DFT results

formula & symmetry & method & result \\
\hline
orthorhombic Sr$_{2}$YCu$_{2}$CoO$_{7}$ & Fmmm & HSE06 & magnitude of the largest Co magnetic moment within atomic spheres 2.84 μ_B; magnitude of the largest Cu magnetic moment within atomic spheres 0.68 μ_B; magnitude of the largest O magnetic moment within atomic spheres 0.31 μ_B \\
orthorhombic ZnPd$_{2}$AuO$_{6}$ & Cmmm & HSE06 & magnitude of the largest Pd magnetic moment within atomic spheres 0.31 μ_B \\
SnV3O9 & Cc & HSE06 & magnitude of the largest V magnetic moment within atomic spheres 0.63 μ_B \\
monoclinic K$_{2}$CeAlSi$_{4}$O$_{12}$ & C2/c & HSE06 & magnitude of the largest Ce magnetic moment within atomic spheres 0.94 μ_B \\
Na2AgMnBr6 & P1 & HSE06 & magnitude of the largest Mn magnetic moment within atomic spheres 4.34 μ_B; magnitude of the largest Ag magnetic moment within atomic spheres 0.19 μ_B \\
triclinic HgH$_{2}$F$_{5}$ & P1 & HSE06 & magnitude of the largest Hg magnetic moment within atomic spheres 0.33 μ_B; magnitude of the largest F magnetic moment within atomic spheres 0.27 μ_B \\
cubic In$_{2}$Rh$_{2}$O$_{7}$ & Fd-3m & HSE06 & magnitude of the largest Rh magnetic moment within atomic spheres 0.60 μ_B \\
monoclinic MnGaICl$_{4}$ & C2/m & HSE06 & magnitude of the largest Mn magnetic moment within atomic spheres 4.43 μ_B \\
triclinic C$_{10}$H$_{11}$Cl$_{4}$CuN$_{3}$ & P-1 & HSE06 & magnitude of the largest Cu magnetic moment within atomic spheres 0.65 μ_B \\
Zn-kapellasite (Cu$_{3}$Zn(OH)$_{6}$Cl$_{2}$) & - & HSE06 & magnitude of the largest Cu magnetic moment within atomic spheres 0.76 μ_B \\
triclinic Ag$_{2}$CuPdCl$_{6}$ & P1 & HSE06 & magnitude of the largest Cu magnetic moment within atomic spheres 0.62 μ_B \\
triclinic Cu$_{3}$Fe$_{4}$(PO$_{4}$)$_{6}$ & P-1 & HSE06 & magnitude of the largest Fe magnetic moment within atomic spheres 4.00 μ_B; magnitude of the largest Cu magnetic moment within atomic spheres 0.82 μ_B; magnitude of the largest O magnetic moment within atomic spheres 0.13 μ_B \\
triclinic C$_{24}$H$_{28}$Co$_{2}$ & P-1 & HSE06 & magnitude of the largest Co magnetic moment within atomic spheres 0.85 μ_B \\
monoclinic BaSr$_{2}$PtO$_{6}$ & P2$_{1}$/c & HSE06 & magnitude of the largest Pt magnetic moment within atomic spheres 0.71 μ_B; magnitude of the largest O magnetic moment within atomic spheres 0.17 μ_B \\
Rb2KHgF6 & P-1 & HSE06 & magnitude of the largest Hg magnetic moment within atomic spheres 0.37 μ_B; magnitude of the largest F magnetic moment within atomic spheres 0.17 μ_B \\
tetragonal RaCeMn$_{2}$O$_{5}$ & P4/mmm & HSE06 & magnitude of the largest Mn magnetic moment within atomic spheres 3.82 μ_B; magnitude of the largest Ce magnetic moment within atomic spheres 0.81 μ_B \\